DFT results

beta-quartz SiO2 / rigid-ion Morse (force field) / energy per atom referenced to the P41212 structure -46.20 meV atom⁻¹